Crystal; Case; Theory; Remark; Minimum He ion energy to give the threshold recoil [eV]; Minimum Ne ion energy to give the threshold recoil [eV]; Minimum Ar ion energy to give the threshold recoil [eV]; Minimum Kr ion energy to give the threshold recoil [eV]; Minimum Xe ion energy to give the threshold recoil [eV]; Minimum electron energy to give the threshold recoil [keV]
bare tetragonal W2N(001), of the β-Mo2N type; recoil ejection of N from the surface, kick along the outward normal to the N atom, which has 5 N-W bonds to the surface and is outermost, 1.46 nm² cell at 0 K; r2SCAN molecular dynamics; "not checked against measurements; from the kinematics of one elastic head-on hit from behind, so not a sputtering threshold"; 12.0; 8.58; 10.8; 16.9; 23.8; 50.5
monolayer of WSe2; recoil ejection of Se from the surface, kick 50° from the outward normal at a random open azimuth to the Se atom, which has 3 Se-W bonds to the surface and is outermost, 1.51 nm² cell at 0 K; r2SCAN molecular dynamics; "it passes close to another atom; from the kinematics of one elastic head-on hit from behind, so not a sputtering threshold"; 37.2; 10.5; 7.66; 6.85; 7.29; 205
initially adsorbate-free Mo(100) slab with N added at an areal density of 15.2 nm⁻²; recoil ejection of N from the surface, outermost N atom with 3 N-Mo bonds to the surface, recoil along the outward surface normal, 0.79 nm² cell, 0 K; r2SCAN molecular dynamics; "this method missed its lab check on differences between elements' cohesive energies; from the kinematics of one elastic head-on hit from behind, so not a sputtering threshold"; 11.7; 8.35; 10.5; 16.5; 23.2; 49.2
initially bare TiN(100), then modified (N replaced by 2 O: 5.6 per nm²); recoil ejection of Ti from the surface, kick along the outward normal to the Ti atom, which has 1 Ti-N and 4 Ti-O bonds to the surface and is outermost, 0.71 nm² cell at 0 K; r2SCAN molecular dynamics; "not checked against measurements; the free atom's calculated spin isn't the real one's; from the kinematics of one elastic head-on hit from behind, so not a sputtering threshold"; 50.4; 17.2; 14.5; 15.5; 18.3; 251
initially bare amorphous HfO2, then modified (O replaced by 2 Br: 0.8 per nm²); recoil ejection of Br from the surface, kick along the outward normal to the Br atom, which has 2 Br-Hf bonds to the surface and lies 0.40 Å below the highest atom, 1.19 nm² cell at 0 K; r2SCAN molecular dynamics; "not checked against measurements; the fragment may still share charge with the slab where its flight was stopped; a learned potential made the glass; from the kinematics of one elastic head-on hit from behind, so not a sputtering threshold"; 35.1; 9.92; 7.18; 6.39; 6.79; 195
F-substituted monolayer MoS₂ (1.4 F per nm² on S sites); recoil ejection of F from the surface, F knocked outward at 0° to the surface normal, starting 0.27 Å below the highest atom, 3 F-Mo bonds to the substrate, 1.40 nm² supercell at 0 K; r2SCAN molecular dynamics; "not checked against measurements; the fragment may still share charge with the slab where its flight was stopped; from the kinematics of one elastic head-on hit from behind, so not a sputtering threshold"; 8.51; 4.90; 5.60; 8.12; 11.1; 40.8
GaN(0001), with H on three in four of the top Ga atoms; recoil ejection of H from the surface, kick along the outward normal to the H atom, which has 1 H-Ga bond to the surface and is outermost, 1.05 nm² cell at 0 K; r2SCAN molecular dynamics; "not checked against measurements; from the kinematics of one elastic head-on hit from behind, so not a sputtering threshold"; 5.52; 19.6; 36.9; 75.5; 117; 1.63